Simulation summary

Calculations on an O atom (bonded to 3 In; 3.98 Å from the defect) at an O vacancy holding one H (charge +1; as H on metal; the missing O was bonded to 3 In and 1 Zn; nearest metals In at 2.2 Å, In at 2.3 Å, Zn at 2.7 Å, In at 2.7 Å and Zn at 3.6 Å) in a-InGaZnO (In:Ga:Zn = 10:1:1) with HSE06 on r2SCAN geometries (remark: such values missed their lab check; a learned potential made the glass) yield a ¹⁷O quadrupole coupling C_Q (eQV_zz/h) of 4.93 MHz.